Calculations on cubic Co-Fe-Cd compound Co2FeCd (space group Fm-3m, #225) with DFT-PBE (remark: without LO-TO splitting) yield a top zone-centre optical mode of 234 cm-1.